Computed values

Formula, Space group, Case, Functional, Remark, Result, experiment
Ba3Cu6SiGe2, C2/m, +0.75% biaxial strain in the (001) plane, DFT (r2SCAN), -, mean atomic volume 22.0 Å³ per atom, -
LuTlSe2, R-3m, -, DFT (PBEsol), -, heat of formation -1.30 eV/atom, -
SbGaNAs, Pmm2, -, DFT (r2SCAN), -, mean atomic volume 20.2 Å³ per atom, -
lakargiite (CaZrO3), -, under uniaxial strain of -1.6% in the [010] direction, hybrid DFT (HSE06), -, strong optical absorption onset E_onset at 10 μm⁻¹ 5.947 eV; R(589 nm) 11.30 %; index of refraction n for 589 nm light 2.013; optical extinction coefficient at a wavelength of 589 nm 0.000; index of refraction n for 193 nm light 2.802; optical extinction coefficient at a wavelength of 193 nm 0.438, "unstrained CaZrO3 (orthorhombic perovskite, Pnma): refractive index 2.05 (at 589 nm, least principal value)"
Pt2CuAl, P4/mmm, -, DFT (LDA), -, mean atomic volume 13.4 Å³ per atom, -
orthorhombic Cu2Co2In3Sn, "Pmm2, no. 25", -, DFT (r2SCAN), -, heat of formation 0.12 eV/atom, -
orthorhombic PdCo2Sn2, "Pmma, no. 51", -, DFT (PBEsol), -, magnetic moment 0.13 Bohr magnetons per atom, -
WTi3O8, Immm, +2.4% biaxial strain in the (001) plane, OFR2, -, spin polarization around the Fermi energy 49.76 %; largest single-site spin moment (m_max) 0.955 Bohr magnetons, -
tetragonal SiTe2, "I4/mcm, no. 140", under 1.5 GPa, DFT (PBEsol), -, mean atomic volume 24.3 Å³ per atom, -
W3Ru4Ti, I4/mmm, -, hybrid DFT (HSE06), -, electronic density of states near the Fermi level (within about 0.2 eV) 0.332 states/eV per atom; Hill shear modulus 127.7 GPa; Hill-averaged Young's modulus 336.1 GPa; elastic modulus C11 452.9 GPa; elastic modulus C12 248.9 GPa; elastic modulus C13 214.2 GPa, -
rhombohedral AuSbO2, "R-3m, no. 166", -, DFT (r2SCAN), doubtful, heat of formation -0.63 eV/atom, -
orthorhombic GaIn3P2Sb2, "Amm2, no. 38", -, DFT (LDA), -, calculated bandgap energy 0.00 eV, -
cubic Zr4Au4AlGa3, "P-43m, no. 215", under uniaxial strain of +2% in the [001] direction, LDA+SOC, -, E_strain 2.803 meV atom⁻¹; applied uniaxial stress (σ > 0 for tension) 2.268 GPa, -
body-centered tetragonal In, -, under uniaxial strain of +3% in the [001] direction, hybrid DFT (HSE06), -, electronic density of states near the Fermi level (within about 0.2 eV) 0.378 states/eV per atom; average band velocity magnitude at EF 17.71 10⁵ m/s, -
trigonal Ga3Al3As2Sb4, "P3m1, no. 156", -, DFT (r2SCAN), -, calculated bandgap energy 0.00 eV, -
GeInGaTe4, -, "sheet, on the lattice of GeBiGaTe4", DFT (LDA), -, electronic density of states near the Fermi level (within about 0.2 eV) 0.310 states/eV per atom, -
tetragonal Y2Pt4ZnPb3, "P-4m2, no. 115", -, DFT (LDA), -, heat of formation -0.48 eV/atom, -
cubic RhLi7, "Fm-3m, no. 225", -, GAM, -, heat of formation 0.03 eV/atom, -
rhombohedral La2S2Te, "R3m, no. 160", -, r2SCAN+D3(BJ), -, heat of formation -2.16 eV/atom, -
tetragonal Sc2Ir4SnGe, "P4/nmm, no. 129", -, r2SCAN+rVV10, -, heat of formation -0.74 eV/atom, -
monoclinic In3Ga4AlAs8, "Pm, no. 6", (010)-plane biaxial strain: +2%, DFT (r2SCAN), -, distance from indium to the furthest atom in its first coordination sphere 2.677 Å; lattice strain perpendicular to the (010) planes -1.121 %, -
Pd5Ni4, C2/m, -, DFT (PBEsol), doubtful, spin polarization around the Fermi energy -76.06 %, -
triclinic C4N5S3, "P-1, no. 2", under 6 GPa, r2SCAN+D3(BJ), -, calculated bandgap energy 0.00 eV, -
orthorhombic PbSi5Ge6, "C222, no. 21", -, hybrid DFT (HSE06), doubtful: it includes the strain energy of another functional's geometry, heat of formation 0.10 eV/atom, -
orthorhombic BaAg2SiS3Se, "Cmc2_1, no. 36", -, DFT (r2SCAN), -, mean atomic volume 23.9 Å³ per atom, -
hexagonal Sc4GaC2Pb, "P-6m2, no. 187", -, DFT (r2SCAN), -, mean atomic volume 18.0 Å³ per atom, -
trigonal Ga2Al2As3Sb, "P3m1, no. 156", -, DFT (r2SCAN), -, calculated minimum vertical band gap 0.313 eV, -
rhombohedral Hg2Cd3SSe4, "R3m, no. 160", -, hybrid DFT (HSE06), -, calculated bandgap energy 0.64 eV, -
tetragonal Mn2Co4AlGe, "P4/mmm, no. 123", "+3% strain along the [001] axis, no transverse cell relaxation", DFT (r2SCAN), -, calculated bandgap energy 0.00 eV, -
Ca2CoRh3, R-3m, -, DFT (PBEsol), -, crystal density 7.404 g cm⁻³; mean nearest-neighbor separation 2.692 Å; lattice parameter a 5.337 Å; cell parameter along the c axis 12.21 Å; average Co-site bond length (6 nearest neighbors) 2.553 Å, -
monoclinic C6H8As2, "P2_1/c, no. 14", -, r2SCAN+D4, -, harmonic average of the effective mass of holes over crystal directions 0.474 m_0, -
monoclinic Sr4MgZnSb4, "Cm, no. 8", -, DFT (r2SCAN), -, harmonic average of the effective mass of holes over crystal directions 0.319 m_0, -